C_i near the SiO2/4H-SiC(0001) and (000-1) interfaces (structure model 3) (1.5 Å into 4H-SiC from interface 1 (Si-face (0001), SiO2/4H-SiC), 2 C + 1 Si bonds at q = +2, 1 C + 3 Si bonds at q = -2) was studied in r2SCAN (remark: one site in one model; shallow levels aren't counted; the defect moves or rebonds away from this site; its depth differs with its charge), where its lowest-formation-energy charge state with the Fermi level at the valence band edge of 4H-SiC equals 2 e and its stable charge state at the CBM of 4H-SiC equals -1 e.